DFT results

When SrMgGe (space group F-43m, no. 216) is calculated with PBE, the CBM effective mass is 0.09 m_e.
We ran PBE+D3(BJ) on Mo2SSe3 (space group P-3m1, no. 164) (5% unlike-species pairs, P-3m1 ordering) and found that its atomic volume is 19.1 Å³/atom.
When HfTi2NbSi4 (space group Pmmm) is calculated with LAK, the DOS within ~0.2 eV of E_F is 0.522 states/eV per atom.
When In4PbSiP4 (space group Amm2, no. 38) is calculated with PET-OMAD-S (machine-learned potential), the atomic volume is 23.2 Å³/atom.